According to HISS, substitutional N on an O site near the amorphous Al₂O₃/amorphous InGaZnO₄ interface (1.4 Å into the amorphous Al2O3 from interface 2, at a site bonded to 3 Al, Fermi level at the VBM of amorphous InGaZnO4, against N2 molecules and O2 molecules) (remark: one site in one model; not checked against measurements) has an E^f (q = +1) of 4.51 eV, an E^f (q = 0) of 5.55 eV and an E^f (q = -1) of 8.44 eV.
At the harmonic transition-state theory on r2SCAN+rVV10//rev-vdW-DF2 level, the reaction Si2Cl6* → 2 SiCl3* on Si-terminated PtSi(011) (axes b < a < c) precovered with 3.8 CH2CHCH2 per nm² (surface cell area 1.58 nm²) (remark: the same calculation in rev-vdW-DF2 missed its lab check on clean surfaces' barriers; the barrier may be too low, as DFT didn't follow the whole path; DFT didn't follow the whole path; may be too fast, as any rise to the separated fragments isn't counted) shows a log10 k_fwd (s⁻¹) at 200 °C of -3.0, a log10 k_fwd (s⁻¹) at 300 °C of -0.2, a log10 k_fwd (s⁻¹) at 400 °C of 1.7 and a log10 of the reactive sticking coefficient at 300 °C, neglecting site blocking by the layer of -11.9.
At the r2SCAN+rVV10 level, a bilayer of GaSe-type In2SeTe (Te-In-In-Se from the bottom) on GaSe-type In2SeTe (Se-In-In-Te from the bottom) in AbbA BaaB stacking (sites lettered from the bottom, anions in capitals) (remark: not checked against measurements) shows an E_VBM relative to the top-surface vacuum level, at k = Γ + 0.19(K − Γ) of -5.770 eV, a layer 1 contribution to the VBM (layers counted from the bottom) of 50 %, a layer 2 contribution to the VBM (layers counted from the bottom) of 50 %, a Γ-point CB edge position vs. top vacuum level of -4.476 eV, a fraction of the CBM state localized on layer 1 from the bottom of 50 % and a fraction of the CBM state localized on layer 2 from the bottom of 50 %.
At the DD-r2SCAN level, the vacancy-carbon pair (V_{Al}–C_{N}) in w-aluminum nitride (total magnetic moment 0 μB for q = 0 and 1 μB for q = -1, metastable configuration at q = -1) (remark: it has rearranged away from the named sites; one charge is never the lowest (negative U); the same atoms are lower as another defect; from an extrapolated curve; such barriers missed their lab check, and real ones can be far lower) shows a ΔEb for electron capture, q = 0 (classical, from potential energy curves along the configuration coordinate) of 0.45 eV.
At the r2SCAN+rVV10 level, a gain peak (mostly the antisymmetric C-H stretch of CH3 bonded to N; the higher in wavenumber of 2 such) in the infrared difference spectrum (after less before, reacting groups only, field normal to the surface, 20 cm-1 line width) of the step SiMe3(NMe2) → SiMe3* + NMe2* on bare (101̄0) surface of GaN (cell area 1.0 nm²) (remark: not checked against measurements; the product may have lower forms) shows a height-matched single-line IR intensity gained per simulation cell of 39 km/mol.
According to r2SCAN+rVV10//rev-vdW-DF2, HCOOH* → COOH* + H* on acac-precovered Ir(111) (1.9 acac/nm²) (1.61 nm² cell, acac: acetylacetonate) (remark: the same calculation in rev-vdW-DF2 missed its lab check on clean surfaces' barriers; any barrier to entering the layer is left out) has a saddle-point energy with respect to the gaseous reactant of -0.53 eV.
According to RPBE//rev-vdW-DF2, the reaction HI* → H* + I* on Si-terminated TaSi2(10-12) precovered with 6.5 I per nm² (1.53 nm² cell) (remark: the barrier may be too high, as the path starts above the reactants' lowest state; the layer rearranges into a higher form than its reference, and a lower one may exist; the search may have missed a lower arrangement of the layer) has a saddle-point energy with respect to the gaseous reactant of 1.63 eV and a transition-state destabilization relative to the clean surface, both energies referenced to the gas (positive = less stable) of 1.50 eV.
At the DD-r2SCAN level, the hydrogen-vacancy pair (Hᵢ–V_{N}) in β-silicon nitride (3-fold Si-coordinated N site, mean distance 1.73 Å, total magnetic moment 0 μB for q = +2 and 1 μB for q = +1) (remark: one charge is never the lowest (negative U); such values missed their lab check) shows a relaxation energy in charge state +2, from the equilibrium geometry of charge state +1 of 1.62 eV, a Huang-Rhys parameter for charge state +2, from the relaxed geometry of charge state +1 of 44, an effective mode energy in charge state +2, one-dimensional +2/+1 configuration coordinate of 33 meV, a relaxation energy in charge state +1, from the equilibrium geometry of charge state +2 of 1.20 eV, a Huang-Rhys parameter for charge state +1, from the relaxed geometry of charge state +2 of 27 and an effective mode energy in charge state +1, one-dimensional +2/+1 configuration coordinate of 39 meV.
At the r2SCAN level, Li on Zn's site next to Li on Zn's site in InGaZnO4 (P2/m) (with its cations ordered, net spin 0 μB at charge 0 and 1 μB at charge -1, in a metastable form at charge -1) (remark: one vibration describes it poorly; less sure for a partly filled level; one charge would lose its carrier to a band; from an extrapolated curve; such values missed their lab check) shows a Huang-Rhys parameter for charge state 0, from the relaxed geometry of charge state -1 of 29 and a Huang-Rhys parameter for charge state -1, from the relaxed geometry of charge state 0 of 94.
According to LAK ΔSCF on r2SCAN geometries, an O atom (neighbours Ga at 1.82 Å (which has 4 O), Ga at 1.86 Å (5 O), In at 2.09 Å (5 O)) in non-crystalline In-Ga oxide of metal composition In:Ga = 1:1 (quenched sample no. 6, free of defects) (remark: not checked against measurements; a learned potential made the glass) has an O 1s BE shift vs. mean O BE of the defect-free film of 0.45 eV.
At the r2SCAN on HSE06 geometries level, Ca on Ga's site next to interstitial Ga in beta-Ga2O3 (C2/m) (charge +1, spin 1/2, on the Ga site with 6 O at a mean 2.00 Å, about C1 symmetry, nucleus: O with 3 Ga at 1.86 to 1.99 Å, 2.96 Å from the atom with the most spin) (remark: this charge is never the stable one; in a test radical the isotropic part was over 25% off the all-electron value) shows a ¹⁷O isotropic hyperfine coupling constant of -88.7 MHz and an anisotropic part b of the ¹⁷O hyperfine interaction (A∥ = a_iso + 2b) of -13.4 MHz.
At the binary-encounter-Bethe (BEB) theory on Hartree-Fock orbitals with an ωB97M-V threshold level, gaseous GeF4(PMe3) (name: tetrafluoro(trimethylphosphine)germanium) (remark: this method missed its lab check) shows a total electron-impact ionization cross section at the peak of 16.5 Å².
At the level of a collision-limit estimate on ωB97M-V//PBE0-D3(BJ), the gas-phase reaction [In(NMe2)3]2 → 2 In(NMe2)3 (remark: not checked against measurements) shows an upper bound on log10(k∞/s⁻¹) at 200 °C of -2.5, an upper bound on log10(k∞/s⁻¹) at 300 °C of 1.4 and an upper bound on log10(k∞/s⁻¹) at 400 °C of 4.0.
According to r2SCAN, a phosphorus atom occupying a sulfur lattice site (P_{S}) in cubic zinc sulfide (charge +3, C1 symmetry, local vibrational mode: the 4th highest of 4 found about its light atoms, mostly of atoms other than the defect's P, in a phonon gap) (remark: the defect has a further local mode, which wasn't calculated; the cell may be too small) has a mode kinetic energy fraction on S at 2.19 Å from the defect's P of 0.43, a mode kinetic energy fraction on S at 2.17 Å from the defect's P of 0.31, a normalised kinetic energy distribution (KED) weight of the Zn atom contributing more to the mode out of 2 nearby of 0.10 and a mode kinetic energy fraction on the smaller contributor of 2 nearby Zn atoms of 0.02.
At the HSE06 on r2SCAN geometries level, a Ga atom (with a share of the trapped electrons; neighbours O at 1.86, 1.88 and 1.95 Å; nearest metal Ga at 2.60 Å; 1.54 Å from the defect) at an O vacancy (charge 0; the missing O was bonded to 1 In and 2 Ga; nearest metals Ga at 1.5 Å, Ga at 1.7 Å, In at 2.7 Å, Ga at 3.3 Å and Zn at 3.6 Å) in amorphous In-Ga-Zn oxide (In:Ga:Zn = 3:2:1) (remark: such values missed their lab check; a learned potential made the glass; the sign means little, as η is near 1) shows a ⁷¹Ga C_Q of 19.9 MHz and a ηQ of 0.89.
At the r2SCAN ΔSCF on r2SCAN+rVV10 geometries level, an N atom (in C12H31MoN4; bonded to C and Mo; one of 2 alike) of reacted Mo(NtBu)2(NMe2)2 (turned into C12H31MoN4 (with H from the slab, on O)) on amorphous Al2O3 with 7.2 OH per nm² (coverage 0.45 per nm²) (remark: not checked against measurements; one small patch, and a learned potential made the glass; the surface is metastable, as it has a lower form; other products may be lower) shows a core-level N 1s binding-energy shift (relative to N bonded to C and Mo in gaseous Mo(NtBu)2(NMe2)2) of 0.67 eV, an initial-state part of the N 1s shift (relative to N bonded to C and Mo in gaseous Mo(NtBu)2(NMe2)2) of 1.24 eV and a final-state (screening) part of the N 1s shift (relative to N bonded to C and Mo in gaseous Mo(NtBu)2(NMe2)2) of -0.57 eV.
At the ωB97X-D3(BJ) level, the reactant complex of the gas-phase ligand exchange MoO2(CH3)Cl + Al(CH3)3 → MoO2(CH3)2 + Al(CH3)2Cl (singlet) shows a molar entropy at 298 K and 1 bar referenced to the isolated reactants of -195.4 J/(mol K), an additional inter-reactant O–Al bond distance of 1.80 Å, a Mayer bond order of the extra oxygen–aluminum bond connecting the two reactant fragments of 0.76 and a net Hirshfeld charge on the first reactant moiety of -0.13 e.
At the r2SCAN on r2SCAN+rVV10 geometries level, intact adsorbed ZrCl4 on amorphous SiO₂ with 4.1 F atoms/nm² (coverage = 0.69/nm2) (remark: one small patch, and a learned potential made the glass; the surface is metastable, as it has a lower form) shows an adsorbate-induced vacuum level shift relative to the adsorbate-free surface of 0.08 eV.
At the r2SCAN+rVV10 level, one F atom on free-standing monolayer h-BN with a four-atom hole (one N and its three neighbours) (at the top of the permeation barrier) (remark: bonds of the sheet break open) shows a magnetic moment from the integrated net spin density of 1 μ_B.
According to HSE06, an interstitial atom of B sitting inside the free-standing InSe monolayer (remark: the same atoms are lower as another defect; such values missed their lab check) has a transition level ε(+/0) measured from the VBM of 1.39 eV, a transition level ε(+/0) measured down from the CBM of 0.88 eV, a (+1/0) charge transition level relative to the vacuum level of -5.05 eV, a transition level ε(0/-) measured from the VBM of 1.74 eV, a transition level ε(0/-) measured down from the CBM of 0.52 eV and a (0/-1) charge transition level relative to the vacuum level of -4.69 eV.
At the ωB97M-V//r2SCAN+rVV10 level, CF₂/Ge(111):H, with each top-layer Ge bonded to a single H (coverage 0.80 per nm², reacted: CHF2 (with H from the surface, on Ge)) (remark: not checked against measurements; other products may be lower) shows a reactive adsorption energy E_ads vs. gas-phase adsorbate (more negative = stronger binding) of -2.51 eV.
At the HSE06 level, a bismuth atom occupying an yttrium lattice site (Bi_{Y}) in cubic yttrium oxide (Ia3̄, #206) (6-fold O-coordinated Y site, mean distance 2.28 Å, total magnetic moment 0 μB for q = +2 and 1 μB for q = +1) (remark: one charge is never the lowest (negative U); such values missed their lab check) shows a photoluminescence linewidth at 0 K for recombination of a conduction-band electron with the defect in charge state +2 of 0.69 eV.
At the r2SCAN on HSE06 geometries level, the scandium-nitrogen pair (Sc_{Zr}–N_{O}) in m-zirconia (charge +1, spin 1/2, on the O site with 3 Zr at a mean 2.09 Å, about C1 symmetry, nucleus: Zr with 7 O at 2.04 to 2.29 Å, 3.11 Å from the atom with the most spin) (remark: the isotropic part is numerically unsure by about 3 MHz; the isotropic part lacks core polarization; in a test radical the isotropic part was over 25% off the all-electron value) shows an isotropic component of the ⁹¹Zr hyperfine tensor of -17.9 MHz.
At the r2SCAN+rVV10 level, polar orthorhombic (Pca21) ZrO2 with Tb on 12.5% of the cation sites and compensating vacancies on 3.12% of the O sites (stress-free, one quasi-random Zr28Tb4O62 cell, uniform polarization reversal through the tetragonal structure) (remark: not checked against measurements; a more distorted form of the stress-free polar phase is lower; the reversed state isn't stable) shows a barrier height to the tetragonal (t) phase of 5.4 meV per formula unit.